r2SCAN gives a (10$\bar{1}$0) slab of hcp Hf (11.1 Å thick layer) (remark: doubtful: it includes the strain energy of another functional's geometry) a surface energy of 2.1 J/m2.
PBEsol predicts that a (11$\bar{2}$0) slab of hexagonal FMgNZn (P$\bar{6}$m2) (7.0 Å thick layer) has a surface energy of 0.6 J/m2.
MACE-MPA-0+D3(BJ) (machine-learned potential) gives a (001) slab of orthorhombic BiCdClS$_2$ (Pnma) (18.8 Å thick layer) a surface energy of 0.6 J/m2.
PBE gives a (100) slab of tetragonal O$_4$SiSn (P$\bar{4}$2$_1$m) (4.5 Å thick layer) a surface energy of 0.3 J/m2.
PBE+D3 predicts that a (010) slab of monoclinic HKS (P2$_1$/m) (9.7 Å thick layer) (remark: doubtful: it includes the strain energy of another functional's geometry) has a surface energy of 0.3 J/m2.
r²SCAN+rVV10 gives a (0001) slab of corundum-type In$_2$O$_3$ (R$\bar{3}$c) (9.8 Å thick layer) (remark: doubtful: it includes the strain energy of another functional's geometry) a surface energy of 1.5 J/m2.
r²SCAN+rVV10 predicts that a (11$\bar{2}$0) slab of hexagonal Cu$_2$InSb (P$\bar{6}$m2) (10.5 Å thick layer) has a surface energy of 1.1 J/m2.
PBEsol gives a (11$\bar{2}$0) slab of rhombohedral SSeSn$_2$ (R$\bar{3}$m) (8.4 Å thick layer) (remark: doubtful: it includes the strain energy of another functional's geometry) a surface energy of 0.3 J/m2.
PBE gives the (010) surface of NaBiS2 (Fdd2) (11.6 Å film) (remark: doubtful: it includes the strain energy of another functional's geometry) a surface energy of 0.2 J/m2.
revPBE+D3(BJ) predicts that a (11$\bar{2}$0) slab of rhombohedral N$_2$SiZn (R$\bar{3}$m) (7.1 Å thick layer) (remark: doubtful: it includes the strain energy of another functional's geometry) has a surface energy of 3.3 J/m2.
WC gives a (100) slab of monoclinic Cu$_2$Pt (P2$_1$/m) (8.9 Å thick layer) (remark: doubtful: it includes the strain energy of another functional's geometry) a surface energy of 2.0 J/m2.
vdW-DF-cx gives a (100) slab of orthorhombic Co$_2$NiSi$_6$ (Immm) (5.7 Å thick layer) (remark: doubtful: it includes the strain energy of another functional's geometry) a surface energy of 2.0 J/m2.
LDA gives the (100) surface of Li9Al4 (P-1) (8.7 Å film) (remark: doubtful: it includes the strain energy of another functional's geometry) a surface energy of 1.1 J/m2.
r2SCAN gives a (100) slab of tetragonal Hg$_2$MgTe$_3$ (I$\bar{4}$m2) (4.6 Å thick layer) a surface energy of 0.2 J/m2.
r²SCAN+rVV10 gives a (010) slab of monoclinic AsPTa (C2/m) (10.0 Å thick layer) (remark: doubtful: it includes the strain energy of another functional's geometry) a surface energy of 2.1 J/m2.
optB88-vdW predicts that a (110) slab of B1 CTa (6.3 Å thick layer) (remark: doubtful: it includes the strain energy of another functional's geometry) has a surface energy of 3.5 J/m2. Experiment gives CTa (phase not stated) a mean surface energy of 1.29 J/m² (1373 K).